Calculated properties

Q: What does PBEsol give for FeNi3 [Fm-3m, No. 225]?
A: The formation enthalpy is 0.04 eV atom⁻¹.

Q: What does PBE give for Cd2SSe [R-3m, No. 166] (remark: doubtful: it includes the strain energy of another functional's geometry)?
A: The formation enthalpy is -0.46 eV atom⁻¹.

Q: What does r2SCAN give for Zr3Se [P6322, No. 182] (remark: doubtful: it includes the strain energy of another functional's geometry)?
A: The formation enthalpy is -0.51 eV atom⁻¹.

Task: estimate the PBE result for BeGeBi2 [R3m, No. 160].
Answer: formation enthalpy 0.27 eV atom⁻¹